Simulation summary

Formula	Space group	Theory	Remark	Harmonic mean of the directional hole effective masses [m₀]
LiScHf2O6	R3, rhombohedral	HSE	doubtful	2.091